compound  symmetry  system  theory  Bader charge [e]  shortest Ga-Ni distance [Å]
NiGa  Pm-3m  (111) surface, 16.6 Å slab, with a stepped cut in a cell of 4.07 × 7.05 Å, for the Ga atom 0.37 Å below the outermost atom  DFT-r2SCAN  0.26  2.372